DFT results

| crystal | system | method | remark | result |
|---|---|---|---|---|
| a-SiO2 slab with 4.1 surface OH per nm² | reaction O-H* + Ru(EtCp)2 → O-Ru(EtCp)* + EtCpH (Ru(EtCp)2 = bis(ethylcyclopentadienyl)ruthenium) at a full inhibitor layer of 1,3-dimethylimidazol-2-ylidene (bound by IMe + H* → C5H9N2*; 0.7 per nm²), 1.45 nm² slab cell, gas phase at 10 Pa | transition-state theory on r²SCAN+rVV10 | not checked against measurements; one patch of a glass that a learned potential made; the slab has a lower form; with estimated vibrations | log10 of the rate constant of desorption of the gaseous product in s⁻¹ (250 °C) 3.5 |
| clean TiN(100) | tricarbonyl(cycloheptatriene)molybdenum adsorbed on a full inhibitor layer of trimethoxy(propyl)silane (bound by Si(nPr)(OMe)3 → SiC5H13O2* + CH3O*; 1.7 per nm²), less one molecule per cell,, 1.78 nm² of surface per supercell | rev-vdW-DF2//r²SCAN+rVV10 | not checked against measurements | molecular adsorption energy (negative if bound) -1.40 eV |